Crystal & Space group & System & Method & Remark & Diffusion barrier in the (001) plane without zero-point correction [eV] & E$_m$ in the (001) plane (incl. r2SCAN ZPE) [eV] \\
\hline
Nb$_4$N$_3$ & I4/mmm & O diffusing interstitially, in its equilibrium configuration O kicks out a host N atom and occupies its site & PBEsol on rescaled r2SCAN geometries & not checked against measurements; the lowest interstitial has a host atom off its site, which may take a high barrier to reach; in the undisturbed crystal it would dissolve less, bind to vacancies more strongly and perhaps move faster; a lower path may have been missed; reaching this path from the most stable site may cost more & 3.50 & 3.48 \\